crystal	symmetry	case	functional	result
Al2CoNi	P4/mmm	-	LDA	net moment 0.0 μB/atom
L10 MnPd	P4/mmm	+1.5% [100]/[001] shear strain	GGA-PBE	mean distance to the nearest neighbour 2.705 Å; shortest distance from Mn to its first shell of neighbours 2.705 Å; longest distance from Mn to its first shell of neighbours 2.848 Å